| compound | symmetry | case | method | remark | result |
|---|---|---|---|---|---|
| Zr₂Fe₃Co | R-3m | - | DFT-r2SCAN | - | bulk modulus 140 GPa |
| ZnMoTeO₆ | P2₁2₁2 | - | r2SCAN+D4 | - | enthalpy of formation -1.7 eV/atom |
| ThGa2 | P6/mmm | no spin | r2SCAN+rVV10 | - | ρ 9.37 g cm⁻³; cohesive energy 4.88 eV/atom; DOS at EF 0.193 per eV per atom |
| ordered Mg₀.₅Zn₀.₅As | P2₁2₁2₁ | (001) face, against: TiO2 | r2SCAN+rVV10 | about 0.3 eV more on a face of like energy | semi-local DFT ionization potential (IP) 4.32 eV; EA (semi-local DFT) 3.51 eV |